DFT results

At the transition-state theory on optB88-vdW//r2SCAN+rVV10 (no better than guessing on published processes) level, the initial uptake of RuO4 after the inhibitor acetylacetone (enol) (100 Pa; a layer with a one-molecule gap in each cell wherever it stays) on bare Ru(0001) vs. a-SiO₂ (4.1 OH/nm²) (gas-phase precursor at a pressure of 10 Pa) (remark: r2SCAN+rVV10 missed its lab check on sticking probabilities; first steps on ideal surfaces, not a film's selectivity; one patch of a glass that a learned potential made; the limits are for a further step that takes 1 s or no time; the slab has a lower form; this approach missed its lab check on selectivity; uptake on Ru(0001) may be too high) shows a minimum log10 ratio of the uptake rate on Ru(0001) to that on SiO₂ at 150 °C of 10.1, a minimum log10 ratio of the uptake rate on Ru(0001) to that on SiO₂ at 250 °C of 9.0, a minimum log10 ratio of the uptake rate on Ru(0001) to that on SiO₂ at 350 °C of 8.2, an upper limit of the common logarithm of the uptake rate on Ru(0001) divided by that on SiO₂, 150 °C of 22.2, an upper limit of the common logarithm of the uptake rate on Ru(0001) divided by that on SiO₂, 250 °C of 21.1 and an upper limit of the common logarithm of the uptake rate on Ru(0001) divided by that on SiO₂, 350 °C of 20.3.